Within optB86b-vdW, lutetium(III) selenide (space group P-3m1) (remark: doubtful: it includes the strain energy of another functional's geometry) is found to have a relative energy vs. the R-3c polymorph of 39.69 meV atom⁻¹.